DFT results

| compound | system | theory | remark | initial-state Si 2p BE shift vs. pristine bulk (one atom, 1.7 Å from defect center) [eV] | initial-state Si 2p BE shift vs. pristine bulk (one atom, 4.0 Å from defect center) [eV] |
|---|---|---|---|---|---|
| zircon-type hafnium silicate | lanthanum-silicon pair (La_Hf–Si_Hf), net charge -1 e | DFT-r2SCAN | such values missed their lab check; the frozen core may make Si's shifts 10 to 20% too large | 2.35 | -0.28 |